DFT results

When BaMgO₂ (#63) is calculated with TASK, the average electron effective mass is 0.56 m_0. When Ba₄Mg₂Sb₃As (#8) is calculated with mBEEF, the average electron effective mass is 0.41 m_0.